Calculated properties

| compound | space group | system | functional | remark | result |
|---|---|---|---|---|---|
| amorphous In-Ga-Zn oxide (In:Ga:Zn = 5:1:3) | - | O atom (bonded to 4 In; 3.03 Å from the defect) at interstitial H (charge +1; as a hydroxyl; nearest metals Ga at 2.3 Å, In at 2.5 Å, Ga at 2.8 Å, In at 2.9 Å and Zn at 3.0 Å) | r²SCAN | such values missed their lab check; a learned potential made the glass; includes a lasting rearrangement of the glass; the sign means little, as η is near 1 | C_Q(¹⁷O) 1.44 MHz; η (EFG) 0.95 |
| As-substituted NiAl(100) (Al-terminated, one Al → As, site depth 2.9 Å) | - | - | RPBE on rescaled rev-vdW-DF2 geometries | the same calculation in rev-vdW-DF2 missed its lab check on pure metals; the clean slab may be magnetic | substitutional incorporation energy (As source: gaseous AsH3 minus 3/2 H2, Al sink: crystalline Al) 1.35 eV |
| α-cristobalite SiO2(101) slab bearing 4.9 single silanols (≡Si-OH) per square nanometer of surface | - | band of the C-H stretch of CH bonded to two C and Ru (5 modes per cell) at the reacting site before the step O-Ru(C5H5)* + H2O + H2O → O-Ru(OH)* + CpH + H2O (earlier: RuCp2 binds at O-H and loses Cp as CpH), simulation cell of 1.6 nm² | r2SCAN+rVV10 | such values missed their lab check in r2SCAN+rVV10 | minimum harmonic wavenumber among the band's modes 3195 cm^-1; highest harmonic frequency in the band 3223 cm^-1 |
| otherwise hydrogen-covered silicon (001)-(2×1) surface with SB steps in the rebonded configuration | - | reaction CH3* + H* → CH4(g) (recombinative desorption) at two neighbouring rebonded atoms at a step's foot (Si-CH3 and Ge-H), surface supercell of 4.73 nm² | transition-state theory on HSE06-D3(BJ)//r2SCAN+rVV10 with a CCSD(T) cluster correction | r2SCAN+rVV10 missed its lab check on barriers; a state with two lone dangling bonds may have a lower, spin-polarized form | lg(k/s⁻¹) at 400 °C -8.8; lg(k/s⁻¹) at 600 °C -3.7; lg(k/s⁻¹) at 800 °C -0.6; lg(k/s⁻¹) at 1000 °C 1.6 |
| aqueous oxidation of the Si-H bond of Si(CH3)3-H (a cluster model of hydrogen-rich SiC or SiCO) by peracetic acid | - | etchant conc. 1 M, single-step oxidation, 3 added explicit H₂O | ωB97M-V/SMD//B3LYP-D4 | this method missed its lab check; B3LYP-D4 and ωB97M-V disagree, so the saddle may be misplaced; probably too high, as this functional overestimates saddles with a long O-O bond | gas-phase electronic contribution to the activation free energy at 25 °C 98.3 kJ mol⁻¹; ΔΔG‡_solv (continuum model, 25 °C) -11.0 kJ mol⁻¹; zero-point correction to the Gibbs free energy barrier at 25 °C -4.9 kJ mol⁻¹; thermal enthalpy correction to ΔG‡ (excluding ZPE) at 25 °C 3.4 kJ mol⁻¹; −TΔ‡S (25 °C) 42.3 kJ mol⁻¹ |
| (111) face of bare nickel | - | ordered monolayer of the sulfonic acid C6H6O3S (R-SO3H → RSO3* + ½ H2, R = phenyl), grafting density 3.21 molecules/nm², 1 per simulation cell | r2SCAN+rVV10 on rev-vdW-DF2 geometries | not checked against measurements | per-molecule reaction energy ΔEr (from the uncoated surface and gaseous reactant, ΔEr < 0 favorable) -1.81 eV; work function Φ of the uncoated substrate 5.01 eV |
| Mn substituting for one Ru atom in the outermost plane of stepped Ru(10-15) | - | - | RPBE on rescaled rev-vdW-DF2 geometries | the same calculation in rev-vdW-DF2 missed its lab check on pure metals | substitution energy relative to an isolated Mn atom and bulk Ru -3.73 eV; energy of the impurity at this site relative to the same kind of site 3.9 Å deep (negative means more stable here) -0.48 eV |
| zinc blende ZnO with Li on 4.17% of the cation sites and Y on 4.17% of the cation sites | - | stress-free, one quasi-random Zn44Li2Y2O48 cell | GGA-PBEsol | not checked against measurements | ΔE relative to wurtzite 25.7 meV per formula unit |
| Co | Fm-3m | atomic H adsorbate on the (111)-oriented surface, unreconstructed stepped (332) surface, 11.3 Å wide terraces, close-packed B steps with triangular microfacets, H adsorbed in hcp hollows at the terrace center every 7.3 Å parallel to the step, each bound to 3 terrace Co | GGA-PBEsol | - | height h above the ideal (unrelaxed) terrace 0.97 Å; nearest H–Co separation 1.73 Å |
| amorphous oxide of Ga and Zn in the atomic ratio 5:1 | - | O atom (bonded to 3 Ga; 2.69 Å from the defect) at an O vacancy (charge 0; the missing O was bonded to 2 Ga and 1 Zn; nearest metals Ga at 1.2 Å, Ga at 1.6 Å, Zn at 2.5 Å, Ga at 3.1 Å and Ga at 3.3 Å) | HSE06 on r2SCAN geometries | such values missed their lab check; a learned potential made the glass | C_Q(¹⁷O) 6.12 MHz |
| the aqueous cleavage of the Si-N bond of SiF3-N(SiH3)2 (a cluster model of silicon nitride) by HF with acetic acid | - | 3 further explicit waters, etchant at 1 mol/L, its parts already together, associative path | ωB97M-V/SMD//B3LYP-D4 | this method missed its lab check; another of the molecules may react from a side branch more easily; ωB97M-V's Si-N barriers are far below those from measured etch rates | gas-phase electronic contribution to the activation free energy at 25 °C 16.6 kJ mol⁻¹; ΔΔG‡_solv (continuum model, 25 °C) 29.5 kJ mol⁻¹; zero-point correction to the Gibbs free energy barrier at 25 °C -13.4 kJ mol⁻¹; thermal enthalpy correction to ΔG‡ (excluding ZPE) at 25 °C 1.2 kJ mol⁻¹; −TΔ‡S (25 °C) -3.4 kJ mol⁻¹ |
| a-In–Ga–Zn–O with cation ratio In:Ga:Zn = 1:4:1 | - | O atom (bonded to 2 Ga and 1 Zn; 2.52 Å from the defect) at an O vacancy holding two H (charge +2; as one H on metal and a hydroxyl; the missing O was bonded to 3 Ga and 1 Zn; nearest metals Ga at 1.8 Å, Ga at 2.0 Å, Ga at 2.4 Å, Zn at 2.7 Å and Ga at 3.5 Å) | r²SCAN | not checked against measurements; a learned potential made the glass; without the cell's charged background, about 0.2 eV higher per unit of positive charge; with the core hole its sign may differ | O 1s XPS binding energy shift (initial-state approximation) referenced to the mean of all O sites in the defect-free film 0.28 eV; O 1s binding energy shift without final-state effects, relative to the same atom in the absence of the defect 0.37 eV |
| antipolar Pbca phase of ZrO2 with Lu substituted on 6.25% of the cation sites and 1.56% of the O sites vacant for charge compensation | - | epitaxially strained to the (111) plane of the polar phase at +2% biaxial strain, in its own lowest-energy orientation, single Zr30Lu2O63 SQS | GGA-PBEsol | not checked against measurements | shortest lattice parameter of the pseudocubic cell 5.083 Å; intermediate pseudo-cubic cell parameter 5.136 Å; max(apc, bpc, cpc) 5.289 Å |
| amorphous In-Ga-Zn oxide (In:Ga:Zn = 2:1:2) | - | Ga atom (with a share of the trapped electrons; neighbours O at 1.86, 1.86 and 1.88 Å; nearest metal Ga at 2.39 Å; 2.31 Å from the defect) at interstitial H (charge -1; as a hydroxyl; nearest metals Ga at 2.3 Å, Ga at 2.5 Å, Ga at 2.6 Å, Zn at 2.6 Å and In at 2.6 Å) | HSE06 on r2SCAN geometries | such values missed their lab check; a learned potential made the glass; metals trap two of the electrons, and in HSE06 such forms are almost never as stable as charge +1; includes a lasting rearrangement of the glass | ⁷¹Ga QCC (C_Q) -20.9 MHz; η (EFG) 0.12 |
| the reaction AlI3* → AlI2* + I* on Al/Rh-terminated RhAl(110) precovered with 3.0 PF3 per nm² | - | 1.01 nm² cell | rev-vdW-DF2 | this method missed its lab check on clean surfaces' barriers; the layer rearranges into a higher form than its reference, and a lower one may exist; no saddle, as the path falls straight to the products | maximum energy along the proposed reaction path, relative to the gas-phase reactant -2.49 eV |
| Mo diffusion in bulk fcc Ir | - | - | r²SCAN | this method missed its lab check | activation energy for diffusion (including any defect formation energy) 4.63 eV |
| aqueous cleavage of the Zn-O bond of Zn(OH)(H2O)2-OZn(OH)(H2O)2 (a cluster model of an oxide of In, Ga, Zn or Sn, such as IGZO or ITO) by NH2OH (by its O) | - | 3 additional explicit water molecules, 1 M etchant, pathway in which the metal first binds the incoming group | PBE0-D3(BJ)/SMD//B3LYP-D4 | this method missed its lab check; includes the metal's uptake of water; the metal may hold too few waters; forms with a further bridge, which can be much lower, were left out | ΔG(isolated reactants → transition state 2) for cleavage of the Zn–O bond at 25 °C 13.1 kJ mol⁻¹; product-complex free energy at 25 °C, referenced to the free reactants -4.1 kJ mol⁻¹ |
| Sc | P63/mmc | (10-11) cleavage, cleaved between atomic layers spaced 2.10 Å apart | r²SCAN | a lower, probably false magnetic state was set aside | unrelaxed E_sep (opening δ = 1.05 Å) 0.906 J m⁻²; unrelaxed E_sep (opening δ = 1.4 Å) 1.292 J m⁻²; unrelaxed E_sep (opening δ = 1.9 Å) 1.754 J m⁻²; unrelaxed E_sep (opening δ = 2.6 Å) 2.205 J m⁻²; unrelaxed E_sep (opening δ = 3.6 Å) 2.531 J m⁻²; rigid separation energy in the large-separation limit 2.701 J m⁻² |
| an extra Cl atom in amorphous Ru72B28 | - | in one cell, at the most stable site, with nearby atoms Ru 2.32, Ru 2.40, Ru 2.41, Ru 2.49, Ru 2.91, Ru 2.92, Ru 2.93 Å away | r²SCAN | a most stable site has a host atom moved to another place, and a lower one may have been missed; a learned potential made the glass | QTAIM charge on Cl -0.47 e; approximate V̄_Cl per atom 18.3 Å³; maximum atomic displacement in the host (occurring for Ru) 2.88 Å |
| bare bixbyite Y2O3(111) | - | recoil ejection of O from the surface, PKA: outermost O with 3 O–Y bonds to the surface, direction: outward normal, cell: 1.94 nm², temperature: 0 K | RPBE on r2SCAN geometries | not checked against measurements | energy cost of removing a neutral oxygen atom with all atomic positions fixed 9.03 eV |
| InAs | F-43m | under a constant hydrostatic tension of 2 GPa, in shear on (111) along [11-2], other stresses relaxed, stress and strain counted from the hydrostatic state | r²SCAN | - | τ_true(γ = 42%) 4.20 GPa; τ_true(γ = 45.5%) 4.15 GPa; τ_true(γ = 49%) 4.03 GPa |
| Al(CH3)2Cl* → Al(CH3)Cl* + CH3* on the Al/Cu-terminated η2-CuAl(001) surface, indexed with b < c < a | - | - | optB88-vdW//rev-vdW-DF2 | the same calculation in rev-vdW-DF2 missed its lab check | Ea from the adsorbed reactant 0.54 eV; ETS relative to the gas-phase reactant -1.11 eV |
| MgO | Fm-3m | N on O's site next to N on O's site, in its lowest form at each charge | DD-r2SCAN | the supercell may bias an open shell's anisotropy; not checked against measurements | minimum dE_f/dε over defect orientations for biaxial tensile strain in the (001) plane, q = +2, EF at the VBM -271 meV/%; (dE_f/dε_∥)_max over orientations, (001) biaxial strain, tension positive, q = +2, EF = E_VBM -197 meV/%; dE_f/dε for uniaxial stress ∥ [110] (ε > 0 in tension, q = +2, EF = E_VBM, min. over orientations) -241 meV/%; maximum strain derivative of the defect formation energy over orientations, uniaxial tension along [110], charge state +2, Fermi level at the VBM -13 meV/% |
| Hf on Si's site near the interface of HfO2 on Si(001) | - | 8.1 Å into the Si from interface 2, the lower (001) face of Si against HfO2, at a site bonded to 4 Si | HISS | one site in one model; includes a wider rearrangement of the stack; its depth differs with its charge | effective correlation energy U_eff at charge state +1 -0.61 eV |